* hexagonal FeMnGe₂ (P6/mmm): PET-OMat-S (machine-learned potential) E_f -0.15 eV atom⁻¹
* Ta2NbN3 (P-6m2): MACE-MPA-0 (machine-learned potential) E_f -1.10 eV atom⁻¹
* tetragonal AlGa₂ScO₆ (P4/mmm): GGA-PBE (remark: doubtful: it includes the strain energy of another functional's geometry) E_f -1.50 eV atom⁻¹
* hexagonal MgCo (P6̄m2): GGA-PBE (remark: doubtful: it includes the strain energy of another functional's geometry) E_f 0.48 eV atom⁻¹
* Pb4SSe2Te (Pm): DFT-LDA E_f -0.46 eV atom⁻¹
* K4MoPtF12 (R-3m): r2SCAN meta-GGA (remark: doubtful: it includes the strain energy of another functional's geometry) E_f -2.63 eV atom⁻¹
* inverse trirutile WCr₂O₆ (P4₂/mnm), spins ferromagnetic: r2SCAN meta-GGA (remark: doubtful: it includes the strain energy of another functional's geometry) E_f -2.40 eV atom⁻¹
* monoclinic ZnCdMg₂O₄ (Cm): MACE-MPA-0 (machine-learned potential) E_f -1.99 eV atom⁻¹
* hexagonal MoWSe₂Te₂ (P6̄m2): PBE+D3(BJ) E_f -0.40 eV atom⁻¹
* trigonal Cd₂SeTe (P3m1): PBE+D3(BJ) E_f -0.34 eV atom⁻¹
* NbSn2S6 (P-3m1): r2SCAN meta-GGA (remark: doubtful: it includes the strain energy of another functional's geometry) E_f -0.68 eV atom⁻¹
* trigonal Sc₃YIn₄N₈ (P3m1): GGA-PBEsol E_f -0.87 eV atom⁻¹
* orthorhombic Nb₂Mn₂BaO₉ (Cmc2₁): PBE+U E_f -2.66 eV atom⁻¹
* monoclinic CoMg₃Ge₂O₈ (P2₁/c): PBE+U E_f -2.48 eV atom⁻¹
* Ba2ZrHfO6 (Fm-3m): r2SCAN meta-GGA E_f -3.70 eV atom⁻¹
* tetragonal AlBiLa₂O₆ (P4/mmm): WC (remark: doubtful: it includes the strain energy of another functional's geometry) E_f -2.52 eV atom⁻¹